Computed values

We ran PBEsol on a neutral Ni-on-In antisite (Ni_In) (6-fold site) in Ni3In2S2 (space group R-3m, #166) (28-atom cell, from the pure elements) and found that its energy of formation is 2.36 eV.